Simulation summary

r2SCAN meta-GGA predicts that a neutral vacant arsenic site (VAs) (site 2 of 2) in trigonal Al$_{5}$GaAs$_{2}$Sb$_{4}$ [P3m1] (48-atom cell) has an average outward displacement of the defect's nearest neighbors of -0.110 angstrom and a maximum displacement of a host atom from its unrelaxed position of 0.433 angstrom.